Calculated properties

| crystal | space group | system | functional | computed electronic band gap [eV] |
|---|---|---|---|---|
| Na2HgSnSe2S2 | C2, no. 5 | - | HSE | 2.3 |
| InGa4P3As2 | R3m, no. 160 | +0.5% uniaxial strain along [11-20] | DFT-LDA | 0.6 |
| Sr2Pd2Ag | Immm, no. 71 | +0.75% shear strain between [010] and [100] | optB88-vdW | 0.0 |
| ZrSnPt3Se10 | P3m1 | at 6 GPa | HSE06+D3(BJ) | 0.0 |
| Ti2PdAu3 | P4mm | - | HSE | 0.0 |
| CsTlIn2I4 | P2/m, no. 10 | +1% uniaxial strain along [010] | HSE | 2.6 |
| Ag2ZnBr4 | I-4, no. 82 | on the lattice of Ag2ZnCl4 | HSE | 3.3 |
| Au2TiAl | Fm-3m, no. 225 | - | PBEsol+DMFT | 0.0 |
| CeLiGe | P63/mmc, no. 194 | - | GGA-PBEsol | 0.0 |
| SrMg2PtCd | I4mm, no. 107 | - | WC | 0.0 |
| Ge3SeTe2 | P3m1, no. 156 | +2.4% biaxial strain in the (0001) plane | TASK | 0.9 |
| Mn2Sn | P4/nmm, no. 129 | - | PBEsol+DMFT | 0.0 |